Simulation summary

crystal & space group & theory & result \\
\hline
Heusler Rh2MnSn & Fm-3m & HSE06+D3 & local spin moment on Rh 0.49 Bohr magnetons; local spin moment on Mn 4.19 Bohr magnetons \\
B2 HfRh & - & revTPSS & local spin moment on Rh 0.00 Bohr magnetons \\